At the N12-SX level, CdGeO3 (C2/c) shows a calculated band gap of 3.42 eV.